Computed values

When Pt substituting for Mn in NaMnSi2O6 (C2/c) (1 in 4) is calculated with optPBE-vdW, the net spin moment of the cell is 13 μB and the largest spin moment on one atom is 4.358 μB.
We ran TM on a neutral Te-on-Sc antisite (next to 1 Se, 2 Si and 3 Te) in Sc6Si2Te3Se (P-1) (36-atom cell) and found that its density of states within about 0.4 eV of the Fermi level is 0.361 states/eV per atom.
When the Ca-Ag-In compound Ca2AgIn (Fm-3m, cubic) is calculated with PBEsol, the volume is 25.8 Å³ per atom.
When neutral interstitial copper in quartz (silica) (P3121, trigonal) (27-atom host supercell) is calculated with r²SCANh, the computed widest gap near the Fermi level is 2.001 eV, the computed gap between filled and empty levels is 1.374 eV, the net spin moment of the cell is 1 μB and the largest spin moment on one atom is 0.236 μB. Experiment gives undoped SiO2 (hexagonal, P3121) a band gap of 8.9 eV (direct).
When Sn substituting for C (site 6 of 6) in GeSiC3 (Cm) (1 in 18) is calculated with LDA (remark: doubtful: it includes the strain energy of another functional's geometry), the substitution energy is 0.63 eV.
We ran r2SCAN on neutral iron on the nickel site in Fe-Pt-Pd-Ni compound FePtPdNi (I-4m2, tetragonal) (32-atom host supercell) and found that its mean outward shift of the defect site's first shell of neighbours is 0.016 Å and its largest shift of a host atom is 0.037 Å.
When the Mn-Fe-Pd-Ni compound Mn2Fe2PdNi5 (Pmmm, orthorhombic) is calculated with BEEF-vdW, the energy of formation is -0.05 eV per atom.
We ran HSE06 on Os substituting for Ru in CeRuSi3 (I4mm) (1 in 5) and found that its density of states within about 0.4 eV of the Fermi level is 0.477 states/eV per atom.